First-principles data

At the HSE level, TlAsO₃ (P2₁/c) shows a calculated band-gap energy of 4.20 eV.
At the HSE level, disodium selenate (Fddd) shows a calculated band-gap energy of 5.69 eV.
According to HSEsol, Mg₂Bi₄NaO₄F₉ (Cmc2₁) has a calculated band-gap energy of 4.41 eV.
At the r²SCAN level, Pt₂CaSi₂ (I4/mmm) shows a calculated band-gap energy of 0.00 eV.
At the r2SCANh level, TaTlO₃ (Pm3̄m) shows a calculated band-gap energy of 1.49 eV.
According to HSE, BeWO4 (F-43m) has a calculated band-gap energy of 6.40 eV.
At the r2SCAN+U level, Cm7Mo7O30 (R-3) shows a calculated band-gap energy of 1.12 eV.
At the HSE level, SrLaZrTaO4N2 (Pc) shows a calculated band-gap energy of 2.59 eV.
According to HSE, TeS₄O₁₄ (P2₁/c) has a calculated band-gap energy of 5.19 eV.
At the r²SCAN level, Mo₇Sc₂C₉ (P6̄m2) shows a calculated band-gap energy of 0.00 eV.
At the HSE06+D3 level, CaH2 (Fm-3m) shows a calculated band-gap energy of 0.98 eV.
According to HSE, GaZn₂O₂N (R3m) has a calculated band-gap energy of 2.40 eV.
At the HSE level, PrFeN2 (Cmcm) (remark: 4f levels left out) shows a calculated band-gap energy of 0.85 eV.
At the r2SCANh level, Nb₆Ba₃Si₄O₂₆ (P31m) shows a calculated band-gap energy of 4.24 eV.
According to HSE, Sn₁₇Hg₂ (Fd3̄m) has a calculated band-gap energy of 1.30 eV.
According to r²SCAN, BeSiP2 (Pmc21) has a calculated band-gap energy of 1.11 eV.